DFT results

With transition-state theory on optB88-vdW//r²SCAN+rVV10 (no better than guessing on published processes), we obtain for the initial uptake of isopropoxodimethylaluminium with no inhibitor on clean copper (111) versus OH-terminated amorphous SiO2 (4.1 OH/nm²) (precursor at 10 Pa) (remark: r2SCAN+rVV10 missed its lab check on sticking probabilities; first steps on ideal surfaces, not a film's selectivity; one patch of a glass that a learned potential made; the limits are for a further step that takes 1 s or no time; the reference surface relaxed to a lower form; the slab has a lower form; this approach missed its lab check on selectivity; uptake on Cu(111) may be too high; uptake on SiO2 may be too high) a lower bound on the base-10 logarithm of the uptake rate on Cu(111) relative to SiO2 at 350 °C of -1.3 and an upper bound on log10 of the uptake-rate ratio, Cu(111) to SiO2, at 350 °C of -0.2.